DFT results

A nearest-neighbor V_Cd–V_Cd pair in cadmium telluride (charge -2, atom: Te with 1 Te at 2.81 Å and 2 Cd at 2.89 Å, 2.1 Å from the defect) was studied in HSE06 ΔSCF on r2SCAN geometries (remark: such values missed their lab check, which had only other elements), where its change in tellurium 3d binding energy from its perfect-crystal value equals 0.08 eV.